First-principles data

## antipolar orthorhombic (Pbca) Hf0.5Zr0.5O2 with Sn on 6.25% of the cation sites, clamped to the polar phase's (001) plane at 0% biaxial strain, in its own lowest orientation, one quasi-random Hf15Zr15Sn2O64 cell
r2SCAN+rVV10 results
effective number of nearest neighbors of Sn: 6.9
average first-shell bond length of Sn: 2.129 Å
effective number of nearest neighbors of Hf: 6.9
average first-shell bond length of Hf: 2.135 Å
effective number of nearest neighbors of Zr: 6.8
average first-shell bond length of Zr: 2.148 Å